Simulation summary

formula  symmetry  system  method  remark  result
LaNi2O4  C2/c  Sr replacing La, 1 in 4  GGA-PBEsol  doubtful: it relaxed to a cell whose proportions differ from the given one's by over 8%  density of states within about 0.4 eV of the Fermi energy 0.618 states/eV per atom; spin polarisation of the electronic states near the Fermi level -59.69 %; net magnetic moment of the simulation cell (spin only) 5 μB; largest on-site spin moment 0.479 μB
Mn3Fe4Pd3Ni4  P4mm  -  r2SCAN meta-GGA  -  second-order elastic constant C13 146.2 GPa; second-order elastic constant C33 220.9 GPa; second-order elastic constant C44 81.75 GPa; largest on-site spin moment 4.132 μB; ν (Hill average) 0.335